Calculated properties

La2OS2(0 1 0) surface in Cmc21, no. 36, 22.9 Å film by DFT (LDA) => E_vac − E_VBM 4.9 eV